Computed values

orthorhombic Pb3SnS2Se2 (Pmmm) | revPBE | formation energy -0.47 eV per atom
Fe4GeSi3 (R3) | PBE | formation energy -0.38 eV per atom
rhombohedral Na2Li2OSe (R-3m) | PBEsol | formation energy -1.07 eV per atom
SnPb3Ge4 (P-43m) | r2SCAN | formation energy 0.19 eV per atom